DFT results

## amorphous InGaZnO4, In atom (bonded to 5 O at 2.06 to 2.28 Å), defect-free, quenched sample 2
LAK on r2SCAN geometries results
remark: such values missed their lab check, which had only other elements; a learned potential made the glass; the sign means little, as η is near 1
¹¹⁵In quadrupole coupling C_Q (eQV_zz/h): 181 MHz